We ran r2SCAN on Ni<sub>4</sub>In<sub>7</sub>Sn (P-43m) (remark: doubtful) and found that its electronic DOS in a window of about ±0.4 eV centered on the Fermi energy is 0.439 states/eV per atom and its enthalpy of mixing ΔH<sub>mix</sub> from the Fm-3m end members NiSn<sub>2</sub> and NiIn<sub>2</sub> is -6.229 meV per atom.

When TiMo<sub>3</sub>S<sub>5</sub>Te<sub>3</sub> (P3m1) is calculated with GAM, the electronic DOS in a window of about ±0.4 eV centered on the Fermi energy is 0.327 states/eV per atom.

When VFe (Pm-3m) is measured, the ordered moment is 1.14 μB (CsCl type, ordered, for Fe, approximate, derived from sublattice moments of 80% ordered sample). We ran PBEsol on VFe (Pm-3m) and found that its electronic DOS in a window of about ±0.4 eV centered on the Fermi energy is 1.306 states/eV per atom, its spin polarisation near the Fermi level is 48.10 %, its highest Gamma-point phonon wavenumber of the calculated cell is 304.9 cm⁻¹ and its maximum local spin moment is 0.953 μB.

When TaVN<sub>2</sub> (P321) is calculated with SG4, the electronic DOS in a window of about ±0.4 eV centered on the Fermi energy is 0.285 states/eV per atom.

We ran HSE06 on La2ScRhZn2 (I4/mmm) and found that its electronic DOS in a window of about ±0.4 eV centered on the Fermi energy is 0.703 states/eV per atom and its highest Gamma-point phonon wavenumber of the calculated cell is 185.3 cm⁻¹.

We ran PBEsol on Ti<sub>6</sub>AlInN<sub>2</sub> (Fm-3m) and found that its electronic DOS in a window of about ±0.4 eV centered on the Fermi energy is 1.070 states/eV per atom, its highest Gamma-point phonon wavenumber of the calculated cell is 624.9 cm⁻¹ and its enthalpy of mixing ΔH<sub>mix</sub> from the Pm-3m end members Ti<sub>3</sub>InN and Ti<sub>3</sub>AlN is 5.919 meV per atom.

We ran BEEF-vdW on CoNiTe<sub>4</sub> (P2/m) and found that its electronic DOS in a window of about ±0.4 eV centered on the Fermi energy is 0.519 states/eV per atom.

When VTa2Nb2 (P-1) is calculated with LDA, the electronic DOS in a window of about ±0.4 eV centered on the Fermi energy is 1.413 states/eV per atom.

When Ga<sub>5</sub>AlP<sub>3</sub>Sb<sub>3</sub> (P3m1) (on the lattice of Ga5AlP3As3) is calculated with r2SCAN, the electronic DOS in a window of about ±0.4 eV centered on the Fermi energy is 0.055 states/eV per atom.

We ran HSE06 on LaYSbBi (Cm) and found that its electronic DOS in a window of about ±0.4 eV centered on the Fermi energy is 0.105 states/eV per atom.

We ran SCAN on WV<sub>2</sub> (I4<sub>1</sub>/amd) and found that its electronic DOS in a window of about ±0.4 eV centered on the Fermi energy is 0.627 states/eV per atom.

When CaLaRu<sub>4</sub>P<sub>4</sub> (Cmmm) is calculated with HSE12s, the electronic DOS in a window of about ±0.4 eV centered on the Fermi energy is 0.280 states/eV per atom, the Voigt–Reuss–Hill shear modulus is 69.40 GPa, the VRH-averaged elastic modulus E is 164.4 GPa, the highest Gamma-point phonon wavenumber of the calculated cell is 422.7 cm⁻¹, the enthalpy of mixing ΔH<sub>mix</sub> from the I4/mmm end members CaRu<sub>2</sub>P<sub>2</sub> and LaRu<sub>2</sub>P<sub>2</sub> is 8.826 meV per atom and the Poisson's ratio (Hill) is 0.185.

When Mg<sub>3</sub>Hf<sub>3</sub>Ni<sub>5</sub>Pd (Cmm2) is calculated with r2SCAN, the electronic DOS in a window of about ±0.4 eV centered on the Fermi energy is 0.583 states/eV per atom, the highest Gamma-point phonon wavenumber of the calculated cell is 283.4 cm⁻¹ and the enthalpy of mixing ΔH<sub>mix</sub> from the P4/mmm end members MgHfPd<sub>2</sub> and MgHfNi<sub>2</sub> is 3.231 meV per atom.

We ran r2SCAN on SrCu<sub>2</sub>O<sub>3</sub> (Cmmm) and found that its electronic DOS in a window of about ±0.4 eV centered on the Fermi energy is 0.298 states/eV per atom.

We ran AM05 on MnFePtNi3 (P4mm) and found that its electronic DOS in a window of about ±0.4 eV centered on the Fermi energy is 1.263 states/eV per atom, its spin polarisation near the Fermi level is -22.07 % and its maximum local spin moment is 3.231 μB.

We ran PBEsol on Nb<sub>2</sub>Ag (C2/m) and found that its electronic DOS in a window of about ±0.4 eV centered on the Fermi energy is 0.665 states/eV per atom and its highest Gamma-point phonon wavenumber of the calculated cell is 241.6 cm⁻¹.

When VPd (P4/nmm) is calculated with r2SCAN, the electronic DOS in a window of about ±0.4 eV centered on the Fermi energy is 0.956 states/eV per atom and the highest Gamma-point phonon wavenumber of the calculated cell is 267.7 cm⁻¹.

When SrCo<sub>2</sub>Al<sub>9</sub> (P6/mmm) is calculated with TM, the electronic DOS in a window of about ±0.4 eV centered on the Fermi energy is 0.195 states/eV per atom.

When V<sub>8</sub>MoWAl<sub>2</sub> (I4/mmm) is calculated with HISS, the electronic DOS in a window of about ±0.4 eV centered on the Fermi energy is 0.588 states/eV per atom and the enthalpy of mixing ΔH<sub>mix</sub> from the P4/mmm end members V<sub>4</sub>MoAl and V<sub>4</sub>WAl is 1.623 meV per atom.

When CrAu<sub>3</sub> (Pm-3m) is calculated with r2SCAN (remark: not the ground state), the electronic DOS in a window of about ±0.4 eV centered on the Fermi energy is 0.395 states/eV per atom, the highest Gamma-point phonon wavenumber of the calculated cell is 172.7 cm⁻¹ and the maximum local spin moment is 4.074 μB.

We ran BEEF-vdW on Sc3Bi2Se (C2/m) and found that its electronic DOS in a window of about ±0.4 eV centered on the Fermi energy is 0.509 states/eV per atom.

We ran vdW-DF2 on Co2PdAl3 (P-3m1) and found that its electronic DOS in a window of about ±0.4 eV centered on the Fermi energy is 0.487 states/eV per atom, its spin polarisation near the Fermi level is 3.48 %, its maximum local spin moment is 0.666 μB and its enthalpy of mixing ΔH<sub>mix</sub> from the Pm-3m end members PdAl and CoAl is 65.57 meV per atom.

When W<sub>2</sub>TiMoSe<sub>8</sub> (Pmm2) (+1.5% shear strain between [010] and [100]) is calculated with r2SCAN, the electronic DOS in a window of about ±0.4 eV centered on the Fermi energy is 0.293 states/eV per atom.

When HfNiGe (Pnma) (on the lattice of TiNiGe) is calculated with LDA, the electronic DOS in a window of about ±0.4 eV centered on the Fermi energy is 0.342 states/eV per atom.